First-principles data

CmTiO₃ in Pnma by r2SCAN => largest atomic moment 6.31 μB, magnetisation 1.16 T, size of the spin polarisation at Fermi level 100 %
Al₂₀Si₄P₁₅ in Pmma by r²SCAN, from the optical spectrum => plasma energy of the free electrons 2.43 eV
LiDy₂TaO₆ in P2₁/c by r²SCAN+rVV10 => formation energy -3.50 eV per atom
YBO3 in R-3c by PBEsol => magnetic moment 0.00 μB per atom
La₂Si₂As₂P₃H in P2₁, temperature: 300 by Boltzmann equation in r²SCAN => mean lattice thermal conductivity at 300 K by the Boltzmann equation in r2SCAN 5.12 W/(m K), lattice thermal conductivity in r2SCAN at 300 K in the worst direction 2.33 W/(m K), ratio of the lattice thermal conductivity in r2SCAN at 300 K in the best direction to that in the worst 3.3, mean width of the phonons, as a share of their frequency, in r2SCAN at 300 K 0.9 %, share of the lattice thermal conductivity that is tunnelling between modes at 300 K by the Boltzmann equation in r2SCAN 3.69 %
NH₄Ga₃F₉ in P6₃mc by r2SCAN => width of the clear window above the lowest plasmon 6.55 eV, width of the hyperbolic range of photon energy 0.00 eV, chroma C* 103, lightness L* 60, redness a* 42, yellowness b* 94
Ge₂Sb₂Te₃ in R3̄m by rev-vdW-DF2 => density 6.43 g/cm³, energy above competing phases 60 meV/atom, states at Fermi level 0.67 per eV per atom
CdIn₂Sn in P4/mmm, (101) face by r2SCAN => surface energy 0.30 J/m²
Ca2ZnFeSi4O12 in C2 by r²SCAN+U => shear modulus 48 GPa, Young's modulus 128 GPa
NaLi₃CuAgSb₂ in Pmm2, (110) face by r²SCAN+rVV10 => surface energy 0.74 J/m²
Lu₂WO₆ in P2/c by r2SCAN => lattice thermal conductivity in its best direction at 300 K by the Boltzmann equation in r2SCAN 5.72 W/(m K)
scandium orthoarsenate in Cmmm by r2SCAN => bulk modulus 206 GPa